First-principles data

| formula | case | theory | remark | nuclear quadrupole coupling constant C_Q of ¹⁷O [MHz] |
|---|---|---|---|---|
| amorphous InGaZnO4 (cooled at 270 K/ps) | O atom (bonded to 2 In and 1 Ga; 3.66 Å from the defect) at an O vacancy (charge +2; the missing O was bonded to 1 In, 1 Ga and 1 Zn; nearest metals Zn at 2.0 Å, In at 2.3 Å, Ga at 2.5 Å, Zn at 3.1 Å and In at 3.3 Å) | HSE06 on r2SCAN geometries | such values missed their lab check; a learned potential made the glass | 6.11 |